Calculated properties

| Compound | Space group | Functional | Remark | Energy per atom referenced to the P$\bar{3}$m1-ordered phase with 50% unlike pairs [meV atom⁻¹] |
|---|---|---|---|---|
| ScInN$_{2}$ | P3m1 | AM05 | doubtful: it includes the strain energy of another functional's geometry | 3.476 |